interstitial H in amorphous SnO2, mean over sites | DD-PBE0 (remark: a learned potential made the glass; not checked against measurements; only 6 of 18 sites gave a value; in r2SCAN it would probably ionise first at some sites) | Ea,min of a single metal-to-metal H hop, q = -1 0.81 eV
interstitial O2 molecule in a-GaZnO with Ga:Zn = 5:1, mean over sites beside voids | r2SCAN meta-GGA (remark: a learned potential made the glass; not checked against measurements; it may sooner change its charge at most sites; a lower hop is often missed; one hop doesn't show how mobile it is) | lowest single-jump migration energy Em of O2 (charge 0) 1.71 eV
interstitial H in non-crystalline In-Hf oxide of metal ratio In:Hf = 5:1, mean over sites | DD-PBE0 (remark: a learned potential made the glass; not checked against measurements; only 7 of 18 sites gave a value; in r2SCAN it would probably ionise first at some sites; a larger cell would probably lower r2SCAN's barrier at some sites) | smallest single-jump barrier for metal-bonded H to form a hydroxyl group, charge state -1 0.87 eV
interstitial H in amorphous In-Sc oxide (In:Sc = 5:1), mean over sites | HISS (remark: a learned potential made the glass; not checked against measurements; only 4 of 12 sites gave a value; in r2SCAN it would probably ionise first at most sites) | smallest single-jump barrier for metal-bonded H to form a hydroxyl group, charge state -1 1.15 eV